Simulation summary

1. GaF<sub>3</sub>(01-12) (5-fold-coordinated site), reaction Ga* + F* + iPrOH(g) → Ga(OiPr)* + HF(g) at a top Ga atom (originally bonded to 5 F), 2.01 nm^2 surface supercell: ωB97M-V//r2SCAN+rVV10 (remark: not checked against measurements) reaction energy of the ligand's uptake -0.36 eV
2. surface-fluorinated monoclinic HfO<sub>2</sub>(-111) (F coverage: 18.3 atoms/nm²), reaction Hf* + CH3CN(g) → Hf(CH3CN)* at a top Hf atom (originally bonded to 6 F; already out on the surface, 6.3 Å from its lattice site), 1.31 nm² supercell with the surface rebuilt: rev-vdW-DF2//r2SCAN+rVV10 (remark: not checked against measurements; the surface has many rebuilt forms, and lower ones may exist; the surface is metastable, as it has a lower form) reaction energy of the ligand's uptake -0.96 eV